Computed values

## HCOOH* + Cl* → HCOO* + HCl* on Mo(110) predosed to 5.3 Cl per nm², surface cell area 1.12 nm²
optB88-vdW//rev-vdW-DF2 results
remark: the same calculation in rev-vdW-DF2 missed its lab check on clean surfaces' barriers; only an estimate, as no saddle converged
change in transition-state energy from the clean surface, with both energies relative to the gas: 0.73 eV

## gaseous W(CO)(NH3), name: ammine(carbonyl)tungsten
ωB97X-D3(BJ) results
r(W-C): 2.024 Å
r(W-N): 2.222 Å
angle C-W-N: 180 °

## amorphous oxide of In and Ga in the atomic ratio 1:2, O atom (bonded to 3 Ga; 3.12 Å from the defect) at interstitial H (charge -1; as a hydroxyl; nearest metals Ga at 2.5 Å, In at 2.6 Å, Ga at 2.6 Å, In at 2.8 Å and Ga at 2.9 Å)
LAK on r²SCAN geometries results
remark: such values missed their lab check; a learned potential made the glass; metals trap two of the electrons, and in HSE06 such forms are almost never as stable as charge +1; includes a lasting rearrangement of the glass
C_Q(¹⁷O): 4.36 MHz

## gas-phase dissociation SbH2(iPr)⁻ → SbH(iPr)⁻ + H
ωB97M-V//ωB97X-D3(BJ) results
remark: not checked against measurements; the ion is at best metastable
reaction energy for dissociation at 0 K: 0.94 eV

## amorphous In-Ga-Zn oxide (In:Ga:Zn = 2:1:1), In atom (neighbours O at 2.19, 2.20, 2.21, 2.21, 2.23 and 2.29 Å; nearest metal Zn at 3.25 Å; 3.28 Å from the defect) at interstitial H (charge 0; as H on metal; nearest metals Zn at 1.8 Å, Zn at 1.9 Å, In at 2.0 Å, Zn at 2.4 Å and Ga at 3.2 Å)
HSE06 on r²SCAN geometries results
remark: a learned potential made the glass; this method's Ga and In couplings were 30 to 70% too small in two measured radicals; the isotropic part lacks core polarization; this form is never the stable one in HSE06
¹¹⁵In Fermi contact hyperfine coupling: -35.6 MHz
¹¹⁵In hyperfine coupling tensor principal component (smallest in magnitude): -34.9 MHz
intermediate-magnitude principal value of the ¹¹⁵In hyperfine tensor: -35.6 MHz
largest-magnitude principal value of the ¹¹⁵In hyperfine tensor: -36.2 MHz

## SiO2, recoiling O atom, α-quartz structure, bonded to 2 Si, 180-atom cell at 0 K, kicked about 3° off the line of one of its bonds, away from that neighbour, 43° from pointing at a bonded neighbour, 109° from the c axis, on a line that passes 1.1 Å from the Si atom 1.2 Å ahead, one trajectory after a recoil of 18.8 eV
r²SCAN molecular dynamics results
E<sub>pot</sub>(t = 29.12 fs) − E<sub>pot</sub>(perfect crystal): 13.92 eV
E<sub>pot</sub>(t = 41.32 fs) − E<sub>pot</sub>(perfect crystal): 15.38 eV
E<sub>pot</sub>(t = 62.85 fs) − E<sub>pot</sub>(perfect crystal): 13.11 eV
E<sub>pot</sub>(t = 94.82 fs) − E<sub>pot</sub>(perfect crystal): 13.76 eV
E<sub>pot</sub>(t = 141.58 fs) − E<sub>pot</sub>(perfect crystal): 13.34 eV
E<sub>pot</sub>(t = 211.02 fs) − E<sub>pot</sub>(perfect crystal): 12.37 eV

## ZrCuGa in P6<sub>3</sub>/mmc
RPBE results
remark: the lattice has imaginary phonons at 295 K in one or more functionals
unit cell dimension a: 4.2883 Å
c: 6.4793 Å

## clean W(110) surface, surface W atom (bonded to H and 10 W, and to C and Si of the adsorbate; 0.1 Å above the adsorbate-free surface's top heavy atom) beside reacted SiMe3(NHSiMe3) (split into C5H16NSi2 (on W) and CH3 (on W)), 0.88 nm⁻² coverage
r²SCAN ΔSCF on r²SCAN+rVV10 geometries results
remark: its lab check passed, but had no case like this; other products may be lower
W 4f7/2 core-level binding energy (CLBE, Fermi-level reference, aligned to one measured peak): 31.21 eV
W 4f7/2 core-level shift with respect to the substrate line: -0.18 eV
W 4f7/2 initial-state shift vs. the substrate line: -0.05 eV
ΔBE_final(W 4f7/2) vs. substrate peak: -0.13 eV